Simulation summary

crystal	case	functional	remark	⁷¹Ga quadrupole coupling constant (C_Q) [MHz]
amorphous Ga-Zn oxide (Ga:Zn = 2:1)	Ga atom (bonded to 4 O; 2.45 Å from the defect) at interstitial H (charge -1; as a hydroxyl; nearest metals Ga at 2.4 Å, Zn at 2.6 Å, Zn at 2.7 Å, Zn at 3.1 Å and Ga at 3.2 Å)	HSE06 on r²SCAN geometries	such values missed their lab check; a learned potential made the glass; metals trap two of the electrons; the sign means little, as η is near 1	17.5